{"formula": "a Ga vacancy with added H near the interface of amorphous Al2O3 on amorphous InGaZnO4", "case": "2.2 Å into the amorphous InGaZnO4 from interface 1", "xc": "HISS", "remark": "one site in one model; the passivant doesn't stay bonded at the defect; includes a wider rearrangement of the stack; an unsure charge correction; the same calculation in HSE06 missed its lab check", "+4/+2 trap level above the valence band edge of amorphous InGaZnO₄ [eV]": 1.61}
{"formula": "reconstructed OH-terminated amorphous InGaZnO₄ after substitution of OH by F at an areal density of 1.7 nm⁻²", "case": "recoil ejection of F from the surface, kick along the outward normal to the F atom, which has 1 F-In bond to the surface and lies 0.55 Å below the highest atom, 1.16 nm² cell at 0 K", "xc": "r2SCAN+rVV10 on r2SCAN geometries", "remark": "not checked against measurements; a learned potential made the glass", "neutral F removal energy at frozen geometry [eV]": 5.24}
{"formula": "Hf1 O4 Zr1", "sg": "Pc", "case": "complex of La replacing Zr and Sc replacing Hf (LaZr–ScHf), polar orthorhombic phase, Hf and Zr in alternate (001) planes, charge -1, spin 1/2, about C1 symmetry, nucleus: Sc with 7 O at 2.03 to 2.40 Å, part of the defect, 2.09 Å from the atom with the most spin", "xc": "PBEsol on HSE06 geometries", "remark": "not checked against measurements; this charge is never the stable one; the sign means little, as η is near 1", "e²qQ/h of ⁴⁵Sc [MHz]": -6.13}
{"formula": "4H-SiC", "case": "complex of Sc replacing Si and Sc replacing Si (ScSi–ScSi), 4H polytype, charge -1, spin 1/2, on the quasi-cubic site of Si and the quasi-cubic site of Si, about C1 symmetry, nucleus: C with 2 Si at 1.81 to 1.82 Å and 2 Sc at 2.09 to 2.12 Å, with the most spin", "xc": "DD-PBE0 on HSE06 geometries", "isotropic ¹³C hyperfine coupling constant [MHz]": 33.1, "dipolar ¹³C hyperfine coupling constant T (A∥ = a_iso + 2T) [MHz]": 49.0, "net unpaired spin inside the atomic Voronoi polyhedron [electrons]": 0.527}